Q: What does DFT (r2SCAN) give for O interstitial in amorphous In-Ga-Zn-O (In:Ga:Zn = 3:2:1) (charge -2, as an oxide ion, with O bonded to Ga at 1.80 Å, In at 2.05 Å) (remark: a learned potential made the glass)?
A: The highest harmonic frequency from a partial Hessian of the defect atoms only is 660 cm^-1 and the AIM charge q(O) of that atom is -1.29 e.

Q: What does DFT (r2SCAN) give for O interstitial in amorphous InGaZnO4 (charge -2, as an oxide ion, with O bonded to Ga at 1.98 Å, Ga at 2.12 Å, In at 2.12 Å, In at 2.36 Å) (remark: a learned potential made the glass)?
A: The highest harmonic frequency from a partial Hessian of the defect atoms only is 572 cm^-1 and the AIM charge q(O) of that atom is -1.33 e.

Task: estimate the DFT (r2SCAN) result for a-In-Ga-O (In:Ga = 2:1) containing an O_i defect (charge -2, as an oxide ion, with O bonded to Ga at 1.82 Å, In at 2.09 Å, In at 2.12 Å) (remark: a learned potential made the glass).
Answer: highest harmonic frequency from a partial Hessian of the defect atoms only 689 cm^-1 and AIM charge q(O) of that atom -1.30 e

Q: What does DFT (r2SCAN) give for the F_O defect in a-In-Ga-Zn-O with a cation ratio of In:Ga:Zn = 2:2:1 (charge +1, as a fluoride ion, with F bonded to In at 2.17 Å, In at 2.24 Å, In at 2.28 Å) (remark: a learned potential made the glass)?
A: The highest harmonic frequency from a partial Hessian of the defect atoms only is 380 cm^-1 and the AIM charge q(F) of that atom is -0.79 e.

Q: What does DFT (r2SCAN) give for the N dopant at the O site of amorphous In-Zn-O with cation ratio In:Zn = 2:1 (charge -1, as a nitride ion, with N bonded to Zn at 1.91 Å, Zn at 1.98 Å, In at 2.08 Å, In at 2.11 Å) (remark: a learned potential made the glass)?
A: The highest harmonic frequency from a partial Hessian of the defect atoms only is 678 cm^-1 and the AIM charge q(N) of that atom is -1.52 e.

Task: estimate the DFT (r2SCAN) result for a-In-Zn-O (In:Zn = 1:1) containing an F_i defect (charge -1, as a fluoride ion, with F bonded to Zn at 2.07 Å, In at 2.27 Å, Zn at 2.50 Å) (remark: a learned potential made the glass).
Answer: highest harmonic frequency from a partial Hessian of the defect atoms only 314 cm^-1 and AIM charge q(F) of that atom -0.81 e

Q: What does DFT (r2SCAN) give for a-In-Ga-O (In:Ga = 3:1) containing an Cl_i defect (charge -1, as a chloride ion, with Cl bonded to In at 2.47 Å, In at 2.64 Å, Ga at 2.69 Å) (remark: a learned potential made the glass)?
A: The highest harmonic frequency from a partial Hessian of the defect atoms only is 265 cm^-1 and the AIM charge q(Cl) of that atom is -0.64 e.

Q: What does DFT (r2SCAN) give for a substitutional nitrogen impurity (N_O) in amorphous In2O3 (charge -1, as a nitride ion, with N bonded to In at 2.07 Å, In at 2.11 Å, In at 2.11 Å, In at 2.19 Å) (remark: a learned potential made the glass)?
A: The highest harmonic frequency from a partial Hessian of the defect atoms only is 671 cm^-1 and the AIM charge q(N) of that atom is -1.51 e.

Task: estimate the DFT (r2SCAN) result for the Cl_O defect in a-In-Ga-Zn-O with a cation ratio of In:Ga:Zn = 1:3:6 (charge +1, as a chloride ion, with Cl bonded to Ga at 2.38 Å, Zn at 2.46 Å, Zn at 2.56 Å, Zn at 2.64 Å) (remark: a learned potential made the glass).
Answer: highest harmonic frequency from a partial Hessian of the defect atoms only 270 cm^-1 and AIM charge q(Cl) of that atom -0.66 e

Task: estimate the DFT (r2SCAN) result for interstitial Cl in amorphous In-Ga oxide (In:Ga = 1:5) (charge -1, as a chloride ion, with Cl bonded to In at 2.54 Å, Ga at 2.66 Å) (remark: a learned potential made the glass).
Answer: highest harmonic frequency from a partial Hessian of the defect atoms only 267 cm^-1 and AIM charge q(Cl) of that atom -0.69 e

Q: What does DFT (r2SCAN) give for the N dopant at the O site of amorphous In-Ga-O with cation ratio In:Ga = 1:1 (charge -1, as a nitride ion, with N bonded to Ga at 1.94 Å, In at 2.07 Å, In at 2.11 Å, In at 2.22 Å) (remark: a learned potential made the glass)?
A: The highest harmonic frequency from a partial Hessian of the defect atoms only is 658 cm^-1 and the AIM charge q(N) of that atom is -1.53 e.

Task: estimate the DFT (r2SCAN) result for a-Ga-Zn-O (Ga:Zn = 1:5) containing an F_i defect (charge -1, as a fluoride ion, with F bonded to Zn at 1.98 Å, Zn at 2.05 Å) (remark: a learned potential made the glass).
Answer: highest harmonic frequency from a partial Hessian of the defect atoms only 356 cm^-1 and AIM charge q(F) of that atom -0.80 e